DFT results

compound & space group & functional & result \\
\hline
Cu$_{3}$PSe$_{4}$ & No. 31 & r2SCAN & mean on-site force constant Φ$_{ii}$ of Cu 68 N/m; mean on-site force constant Φ$_{ii}$ of P 201 N/m; mean on-site force constant Φ$_{ii}$ of Se 135 N/m \\
FIrSe$_{2}$ & No. 160 & r2SCAN+rVV10 & mean on-site force constant Φ$_{ii}$ of Ir 332 N/m; mean on-site force constant Φ$_{ii}$ of Se 242 N/m; mean on-site force constant Φ$_{ii}$ of F 102 N/m \\
base-centered orthorhombic (BCO) NiTi & - & r2SCAN & mean on-site force constant Φ$_{ii}$ of Ti 137 N/m; mean on-site force constant Φ$_{ii}$ of Ni 120 N/m \\
Ca$_{2}$Al(SO$_{4}$)$_{2}$ClF$_{2}$·4H$_{2}$O & No. 87 & r2SCAN & mean on-site force constant Φ$_{ii}$ of F 146 N/m \\
Sc2CF2 & R-3m & r2SCAN+rVV10 & mean on-site force constant Φ$_{ii}$ of Sc 223 N/m; mean on-site force constant Φ$_{ii}$ of C 228 N/m; mean on-site force constant Φ$_{ii}$ of F 92 N/m \\
Gd$_{3}$O$_{24}$Y$_{13}$ & No. 5 & r2SCAN & mean on-site force constant Φ$_{ii}$ of Gd 251 N/m; mean on-site force constant Φ$_{ii}$ of Y 244 N/m; mean on-site force constant Φ$_{ii}$ of O 161 N/m \\
Ca$_{3}$MoN$_{3}$ & No. 63 & r2SCAN & mean on-site force constant Φ$_{ii}$ of Ca 110 N/m; mean on-site force constant Φ$_{ii}$ of Mo 400 N/m; mean on-site force constant Φ$_{ii}$ of N 167 N/m \\
BaGeS$_{4}$Si & No. 11 & r2SCAN+rVV10 & mean on-site force constant Φ$_{ii}$ of Ba 64 N/m; mean on-site force constant Φ$_{ii}$ of Ge 125 N/m; mean on-site force constant Φ$_{ii}$ of Si 309 N/m; mean on-site force constant Φ$_{ii}$ of S 140 N/m \\
Br$_{2}$Zn & No. 142 & r2SCAN+rVV10 & mean on-site force constant Φ$_{ii}$ of Zn 109 N/m; mean on-site force constant Φ$_{ii}$ of Br 82 N/m \\
InLi$_{2}$Rh & No. 216 & r2SCAN & mean on-site force constant Φ$_{ii}$ of Li 46 N/m; mean on-site force constant Φ$_{ii}$ of Rh 103 N/m; mean on-site force constant Φ$_{ii}$ of In 120 N/m \\
Ho6Zn23 & Fm-3m & r2SCAN & mean on-site force constant Φ$_{ii}$ of Ho 105 N/m; mean on-site force constant Φ$_{ii}$ of Zn 83 N/m \\
Cs$_{2}$LiO$_{4}$V & No. 36 & r2SCAN & mean on-site force constant Φ$_{ii}$ of Cs 38 N/m; mean on-site force constant Φ$_{ii}$ of Li 77 N/m; mean on-site force constant Φ$_{ii}$ of V 822 N/m; mean on-site force constant Φ$_{ii}$ of O 217 N/m \\
CaCu$_{2}$Sn$_{2}$ & No. 12 & r2SCAN & mean on-site force constant Φ$_{ii}$ of Ca 42 N/m; mean on-site force constant Φ$_{ii}$ of Cu 95 N/m; mean on-site force constant Φ$_{ii}$ of Sn 104 N/m \\
Tl2PaBr6 & P21/c & r2SCAN+rVV10 & mean on-site force constant Φ$_{ii}$ of Tl 21 N/m; mean on-site force constant Φ$_{ii}$ of Pa 210 N/m; mean on-site force constant Φ$_{ii}$ of Br 53 N/m \\
zinc-blende MnTe & - & r2SCAN+rVV10 & mean on-site force constant Φ$_{ii}$ of Mn 91 N/m; mean on-site force constant Φ$_{ii}$ of Te 104 N/m \\
MgO$_{6}$V$_{2}$ & No. 12 & r2SCAN & mean on-site force constant Φ$_{ii}$ of Mg 114 N/m; mean on-site force constant Φ$_{ii}$ of V 705 N/m; mean on-site force constant Φ$_{ii}$ of O 267 N/m \\
Ba$_{2}$Bi$_{2}$S$_{5}$ & No. 12 & r2SCAN+rVV10 & mean on-site force constant Φ$_{ii}$ of Ba 65 N/m; mean on-site force constant Φ$_{ii}$ of Bi 94 N/m; mean on-site force constant Φ$_{ii}$ of S 68 N/m \\
OTi$_{3}$ & No. 163 & r2SCAN & mean on-site force constant Φ$_{ii}$ of Ti 189 N/m; mean on-site force constant Φ$_{ii}$ of O 184 N/m \\
InSiS3 & P-31m & r2SCAN+rVV10 & mean on-site force constant Φ$_{ii}$ of In 113 N/m; mean on-site force constant Φ$_{ii}$ of Si 311 N/m; mean on-site force constant Φ$_{ii}$ of S 144 N/m \\
Al$_{4}$InS$_{7}$ & No. 31 & r2SCAN & mean on-site force constant Φ$_{ii}$ of In 79 N/m; mean on-site force constant Φ$_{ii}$ of Al 207 N/m; mean on-site force constant Φ$_{ii}$ of S 153 N/m \\
Br$_{2}$Eu & No. 85 & r2SCAN+rVV10 & mean on-site force constant Φ$_{ii}$ of Eu 65 N/m; mean on-site force constant Φ$_{ii}$ of Br 53 N/m \\
GeSe$_{2}$Sr & No. 26 & r2SCAN+rVV10 & mean on-site force constant Φ$_{ii}$ of Sr 77 N/m; mean on-site force constant Φ$_{ii}$ of Ge 100 N/m; mean on-site force constant Φ$_{ii}$ of Se 90 N/m \\
La2SiO4Se & Pbcm & r2SCAN & mean on-site force constant Φ$_{ii}$ of La 167 N/m; mean on-site force constant Φ$_{ii}$ of Si 709 N/m; mean on-site force constant Φ$_{ii}$ of O 258 N/m; mean on-site force constant Φ$_{ii}$ of Se 74 N/m \\
Bi$_{2}$CdO$_{6}$Pb & No. 146 & r2SCAN & mean on-site force constant Φ$_{ii}$ of Pb 314 N/m; mean on-site force constant Φ$_{ii}$ of Bi 172 N/m; mean on-site force constant Φ$_{ii}$ of Cd 135 N/m; mean on-site force constant Φ$_{ii}$ of O 129 N/m \\
H$_{6}$RuYb$_{2}$ & No. 225 & r2SCAN & mean on-site force constant Φ$_{ii}$ of Yb 85 N/m; mean on-site force constant Φ$_{ii}$ of Ru 433 N/m; mean on-site force constant Φ$_{ii}$ of H 76 N/m \\
F$_{5}$KLiTm & No. 14 & r2SCAN & mean on-site force constant Φ$_{ii}$ of K 57 N/m; mean on-site force constant Φ$_{ii}$ of Li 77 N/m; mean on-site force constant Φ$_{ii}$ of Tm 293 N/m; mean on-site force constant Φ$_{ii}$ of F 104 N/m \\
spinel CdMn$_{2}$O$_{4}$ & - & r2SCAN+U & mean on-site force constant Φ$_{ii}$ of Cd 161 N/m; mean on-site force constant Φ$_{ii}$ of Mn 310 N/m; mean on-site force constant Φ$_{ii}$ of O 200 N/m \\
β-B$_{3}$Si & - & r2SCAN & mean on-site force constant Φ$_{ii}$ of Si 239 N/m; mean on-site force constant Φ$_{ii}$ of B 345 N/m \\
Ag$_{2}$F$_{8}$RhSr & No. 10 & r2SCAN & mean on-site force constant Φ$_{ii}$ of Ag 82 N/m; mean on-site force constant Φ$_{ii}$ of Sr 100 N/m; mean on-site force constant Φ$_{ii}$ of Rh 619 N/m; mean on-site force constant Φ$_{ii}$ of F 105 N/m \\
Be$_{2}$C & No. 225 & r2SCAN & mean on-site force constant Φ$_{ii}$ of Be 211 N/m; mean on-site force constant Φ$_{ii}$ of C 324 N/m \\
VF$_{3}$·3H$_{2}$O & No. 160 & r2SCAN+U+rVV10 & mean on-site force constant Φ$_{ii}$ of V 414 N/m; mean on-site force constant Φ$_{ii}$ of O 581 N/m; mean on-site force constant Φ$_{ii}$ of H 246 N/m; mean on-site force constant Φ$_{ii}$ of F 110 N/m \\
F$_{7}$Sc$_{2}$Tl & No. 65 & r2SCAN & mean on-site force constant Φ$_{ii}$ of Tl 35 N/m; mean on-site force constant Φ$_{ii}$ of Sc 286 N/m; mean on-site force constant Φ$_{ii}$ of F 110 N/m \\